Simulation summary

PBEsol on r2SCAN geometries run on TiAl3 [I4/mmm], Ni migration by the vacancy mechanism, on Al's site, paired with a vacancy of Al, rich limits set by the pure elements or spontaneous vacancies, ignoring other compounds (remark: the same calculation in r2SCAN missed its lab check; diffusion in real samples may be far faster) finished: activation energy for diffusion including vacancy formation in the titanium-rich limit = 3.09 eV, activation energy for diffusion including vacancy formation in the aluminum-rich limit = 3.63 eV
RPBE on r2SCAN geometries run on hexagonal Hf [No. 194], vacancy-assisted ruthenium migration, Hf-site substitutional–vacancy pair, vacancy also on the Hf site (remark: the same calculation in r2SCAN missed its lab check on differences between solutes) finished: intrinsic diffusion activation energy (equilibrium vacancies) = 2.85 eV, diffusion activation energy at constant vacancy concentration = 0.61 eV
RPBE on r2SCAN geometries run on orthorhombic MoN [No. 62], vacancy-assisted aluminum migration, replacing molybdenum, paired with a molybdenum vacancy, axes b < c < a, rich limits from the pure elements or spontaneous vacancy formation, competing compounds not considered (remark: the same calculation in r2SCAN missed its lab check; the perfect host can distort, which makes this less sure; a structure wasn't relaxed in its final electronic state; diffusion in real samples may be far faster) finished: activation energy for diffusion including vacancy formation in the molybdenum-rich limit = 2.82 eV, activation energy for diffusion including vacancy formation in the nitrogen-rich limit = 2.38 eV
optB86b-vdW on r2SCAN geometries run on trigonal Ta2C [No. 164], vacancy-assisted tungsten migration, Ta sublattice, paired with V_Ta, rich limits at the elemental references or the onset of spontaneous vacancy formation, other compounds not considered (remark: the same calculation in r2SCAN missed its lab check; diffusion in real samples may be far faster) finished: activation energy for diffusion including vacancy formation in the tantalum-rich limit = 9.06 eV, activation energy for diffusion including vacancy formation in the carbon-rich limit = 8.06 eV
DFT (r2SCAN) run on cubic TiN [No. 225], vacancy-assisted zinc migration, N sublattice, paired with V_N, rich limits at the elemental references or the onset of spontaneous vacancy formation, other compounds not considered (remark: this method missed its lab check; diffusion in real samples may be far faster) finished: activation energy for diffusion including vacancy formation in the titanium-rich limit = 2.83 eV, activation energy for diffusion including vacancy formation in the nitrogen-rich limit = 5.05 eV
DFT (r2SCAN) run on hexagonal AlTi2C [No. 194], vacancy-assisted silicon migration, Al-site substitutional–vacancy pair, vacancy also on the Al site (remark: this method missed its lab check; diffusion in real samples may be far faster) finished: Q with thermal equilibrium vacancies (relative to bulk Al) = 3.84 eV
optB86b-vdW on r2SCAN geometries run on orthorhombic NiSi [No. 62], vacancy-assisted tungsten migration, substitutional on the Ni site, paired with a Ni vacancy, b < a < c setting, chemical potentials limited by the elemental phases or spontaneous vacancy formation, competing compounds neglected (remark: the same calculation in r2SCAN missed its lab check; diffusion in real samples may be far faster) finished: activation energy for diffusion including vacancy formation in the nickel-rich limit = 3.91 eV, activation energy for diffusion including vacancy formation in the silicon-rich limit = 2.93 eV
RPBE on r2SCAN geometries run on trigonal Ta2N [No. 162], vacancy-assisted tungsten migration, Ta sublattice, paired with V_Ta, rich limits at the elemental references or the onset of spontaneous vacancy formation, other compounds not considered (remark: the same calculation in r2SCAN missed its lab check; diffusion in real samples may be far faster) finished: activation energy for diffusion including vacancy formation in the tantalum-rich limit = 5.53 eV, activation energy for diffusion including vacancy formation in the nitrogen-rich limit = 4.36 eV
RPBE on r2SCAN geometries run on cubic TaC [No. 225], vacancy-mediated tantalum self-diffusion, self-diffusion, chemical potentials bounded by the elemental phases or spontaneous vacancy formation, competing compounds not considered (remark: the same calculation in r2SCAN missed its lab check; diffusion in real samples may be far faster) finished: activation energy for diffusion including vacancy formation in the tantalum-rich limit = 7.75 eV, activation energy for diffusion including vacancy formation in the carbon-rich limit = 7.34 eV
optB86b-vdW on r2SCAN geometries run on hexagonal Ru [No. 194], vacancy-assisted molybdenum migration, Ru-site substitutional–vacancy pair, vacancy also on the Ru site (remark: the same calculation in r2SCAN missed its lab check on differences between solutes) finished: intrinsic diffusion activation energy (equilibrium vacancies) = 5.18 eV, diffusion activation energy at constant vacancy concentration = 2.25 eV
DFT (r2SCAN) run on cubic AlNi [No. 221], vacancy-assisted gold migration, Al sublattice, paired with V_Al, rich limits at the elemental references or the onset of spontaneous vacancy formation, other compounds not considered (remark: this method missed its lab check; diffusion in real samples may be far faster) finished: activation energy for diffusion including vacancy formation in the nickel-rich limit = 3.26 eV, activation energy for diffusion including vacancy formation in the aluminum-rich limit = 4.32 eV
PBEsol on r2SCAN geometries run on WSi2 [I4/mmm], Pt migration by the vacancy mechanism, on Si's site, paired with a vacancy of Si, rich limits set by the pure elements or spontaneous vacancies, ignoring other compounds (remark: the same calculation in r2SCAN missed its lab check; may not be converged with the cell's size; diffusion in real samples may be far faster) finished: activation energy for diffusion including vacancy formation in the tungsten-rich limit = 2.30 eV, activation energy for diffusion including vacancy formation in the silicon-rich limit = 2.97 eV
RPBE on r2SCAN geometries run on cubic AlRu [No. 221], vacancy-assisted titanium migration, Al sublattice, paired with V_Al, rich limits at the elemental references or the onset of spontaneous vacancy formation, other compounds not considered (remark: the same calculation in r2SCAN missed its lab check; the vacancy wasn't relaxed in its final electronic state; diffusion in real samples may be far faster) finished: activation energy for diffusion including vacancy formation in the ruthenium-rich limit = 5.39 eV, activation energy for diffusion including vacancy formation in the aluminum-rich limit = 6.66 eV
PBEsol on r2SCAN geometries run on cubic W [No. 229], vacancy-assisted aluminum migration, W-site substitutional–vacancy pair, vacancy also on the W site (remark: the same calculation in r2SCAN missed its lab check on differences between solutes) finished: intrinsic diffusion activation energy (equilibrium vacancies) = 5.19 eV, diffusion activation energy at constant vacancy concentration = 1.78 eV
DFT (r2SCAN) run on CuAl2 [I4/mcm], Fe migration by the vacancy mechanism, on Al's site, paired with a vacancy of Al, rich limits set by the pure elements or spontaneous vacancies, ignoring other compounds (remark: this method missed its lab check; an upper bound; a lower path may be missing; diffusion in real samples may be far faster) finished: activation energy for diffusion including vacancy formation in the copper-rich limit = 1.96 eV, activation energy for diffusion including vacancy formation in the aluminum-rich limit = 2.20 eV
DFT (r2SCAN) run on cubic Mo [No. 229], vacancy-assisted aluminum migration, Mo-site substitutional–vacancy pair, vacancy also on the Mo site (remark: this method missed its lab check on differences between solutes) finished: intrinsic diffusion activation energy (equilibrium vacancies) = 4.52 eV, diffusion activation energy at constant vacancy concentration = 1.41 eV
DFT (r2SCAN) run on hexagonal WC [No. 187], vacancy-assisted cobalt migration, W sublattice, paired with V_W, rich limits at the elemental references or the onset of spontaneous vacancy formation, other compounds not considered (remark: this method missed its lab check; diffusion in real samples may be far faster) finished: activation energy for diffusion including vacancy formation in the tungsten-rich limit = 9.56 eV, activation energy for diffusion including vacancy formation in the carbon-rich limit = 9.10 eV
RPBE on r2SCAN geometries run on trigonal Nb2N [No. 162], vacancy-assisted cobalt migration, Nb sublattice, paired with V_Nb, rich limits at the elemental references or the onset of spontaneous vacancy formation, other compounds not considered (remark: the same calculation in r2SCAN missed its lab check; a lower path may be missing; diffusion in real samples may be far faster) finished: activation energy for diffusion including vacancy formation in the niobium-rich limit = 4.90 eV, activation energy for diffusion including vacancy formation in the nitrogen-rich limit = 3.68 eV
optB86b-vdW on r2SCAN geometries run on cubic HfN [No. 225], vacancy-assisted zinc migration, Hf sublattice, paired with V_Hf, rich limits at the elemental references or the onset of spontaneous vacancy formation, other compounds not considered (remark: the same calculation in r2SCAN missed its lab check; diffusion in real samples may be far faster) finished: activation energy for diffusion including vacancy formation in the hafnium-rich limit = 5.39 eV, activation energy for diffusion including vacancy formation in the nitrogen-rich limit = 3.73 eV
RPBE on r2SCAN geometries run on cubic Cu [No. 225], vacancy-assisted titanium migration, Cu-site substitutional–vacancy pair, vacancy also on the Cu site (remark: the same calculation in r2SCAN missed its lab check on differences between solutes) finished: intrinsic diffusion activation energy (equilibrium vacancies) = 1.55 eV, diffusion activation energy at constant vacancy concentration = 0.59 eV
optB86b-vdW on r2SCAN geometries run on hexagonal Ti5Si3 [No. 193], vacancy-assisted molybdenum migration, Ti sublattice, paired with V_Ti, rich limits at the elemental references or the onset of spontaneous vacancy formation, other compounds not considered (remark: the same calculation in r2SCAN missed its lab check; a lower path may be missing; diffusion in real samples may be far faster) finished: activation energy for diffusion including vacancy formation in the titanium-rich limit = 5.82 eV, activation energy for diffusion including vacancy formation in the silicon-rich limit = 4.57 eV
PBEsol on r2SCAN geometries run on hexagonal Ti3SiC2 [No. 194], vacancy-assisted ruthenium migration, Si-site substitutional–vacancy pair, vacancy also on the Si site (remark: the same calculation in r2SCAN missed its lab check; a lower path may be missing; diffusion in real samples may be far faster) finished: Q with thermal equilibrium vacancies (relative to bulk Si) = 3.18 eV
RPBE on r2SCAN geometries run on NbN [P-6m2], Al migration by the vacancy mechanism, on N's site, paired with a vacancy of N, rich limits set by the pure elements or spontaneous vacancies, ignoring other compounds (remark: the same calculation in r2SCAN missed its lab check; an upper bound; diffusion in real samples may be far faster) finished: activation energy for diffusion including vacancy formation in the niobium-rich limit = 4.36 eV, activation energy for diffusion including vacancy formation in the nitrogen-rich limit = 6.27 eV
PBEsol on r2SCAN geometries run on hexagonal Ti [No. 194], vacancy-assisted aluminum migration, Ti-site substitutional–vacancy pair, vacancy also on the Ti site (remark: the same calculation in r2SCAN missed its lab check on differences between solutes) finished: intrinsic diffusion activation energy (equilibrium vacancies) = 3.04 eV, diffusion activation energy at constant vacancy concentration = 0.83 eV